Compound; System; Functional; Remark; m*_opt (holes) [m0]; ω_p (unscreened) [eV]
AlSb (F-43m) with Si on 6.25% of the Sb sites (1.1×10²¹ cm⁻³); periodic array of neutral dopants, at the undoped r2SCAN+rVV10 lattice, no spin-orbit coupling; HSE06 on r2SCAN geometries; this method missed its lab check; 0.436; 1.84